First-principles data

Crystal & Case & Method & Remark & Result \\
\hline
gas-phase electron-impact dissociative ionization e + RhBr2 → RhBr⁺ + Br + 2e & - & ωB97M-V//ωB97X-D3(BJ) & not checked against measurements; includes a large, rough spin-orbit shift & thermochemical threshold energy at 0 K 11.16 eV \\
a-InGaZnO (In:Ga:Zn = 2:2:1) & O atom (bonded to 2 In and 1 Ga; 2.75 Å from the defect) at interstitial H (charge -1; as H on metal; nearest metals In at 1.9 Å, In at 1.9 Å, Zn at 3.0 Å, Ga at 3.3 Å and In at 3.4 Å) & r²SCAN & not checked against measurements; a learned potential made the glass; usually not the lowest form at this charge; without the cell's charged background, about 0.2 eV higher per unit of positive charge; with the core hole its sign may differ & initial-state O 1s binding-energy shift (relative to its element's mean in the defect-free film) 0.13 eV; initial-state O 1s binding-energy shift (relative to the same atom without the defect) -0.15 eV \\
single gas-phase pair of neutral S and Y atoms & lowest electronic state found, head-on collision, vs. center-of-mass energy & scalar-relativistic r²SCAN & not checked against measurements & distance of closest approach (at 1000 eV) 0.531 Å; distance of closest approach (at 3000 eV) 0.357 Å \\
Mg on Sn's site in free-standing monolayer 1T-SnSe2 & - & r²SCAN+rVV10 & one charge is never the lowest in HSE06 (negative U); such values missed their lab check & transition level above valence band (+2/+1) -0.14 eV; transition level below conduction band (+2/+1) 1.25 eV; transition level relative to the vacuum level (+2/+1) -6.48 eV; transition level above valence band (+1/0) -0.12 eV; transition level below conduction band (+1/0) 1.22 eV; transition level relative to the vacuum level (+1/0) -6.46 eV \\
Cl-doped amorphous Ga-Zn-O (one Cl_O, Ga:Zn = 2:1) & O site, first coordination shell in the undefected structure: 3 Ga at 1.86, 1.92, 2.02 Å & DD-PBE0 & a learned potential made the glass; not checked against measurements; one site in one model & transition level below conduction band (+1/-1) 0.49 eV \\
gas-phase reaction GaBr3 + H2S → GaBr2(SH) + HBr & - & ωB97M(2)//PBE0-D3(BJ) & not checked against measurements; the saddle lies below the separated products; the barrier from the reactants' complex may be much higher & activation enthalpy at 298 K (one step, from separated reactants) 28.2 kJ/mol \\
gas-phase dissociation BBr3(SMe2) → BBr3 + Me2S & - & PBE0-D3(BJ)//ωB97X-D3(BJ) & not checked against measurements & bond dissociation energy at 0 K 0.92 eV \\
the gas-phase silylation Ir(C2H4)2Cp + SiH4 → Ir(C2H4)2(SiH3) + CpH & - & PW6B95-D3(BJ)//ωB97X-D3(BJ) & not checked against measurements & reaction enthalpy at 298 K 118.9 kJ/mol \\